DFT results

MgAl$_2$Te$_4$ (space group I$\bar{4}$, No. 82) was studied in r2SCAN+rVV10, where its magnetic moment equals 0.00 μ_B/atom.
Within HSEsol, ilmenite-type zinc metatitanate is found to have a theoretical minimum direct band gap of 4.86 eV, a mass density of 5.34 g cm⁻³ and a decomposition energy (negative if stable) of 13 meV atom⁻¹. In the lab, it shows a band gap of 3.1 eV and a density of 5.16 g/cm³.